DFT results

With OFR2, we obtain for Ta3Sc2S6 in R32 an average DOS within approximately ±0.4 eV of the Fermi level of 0.602 states/eV per atom.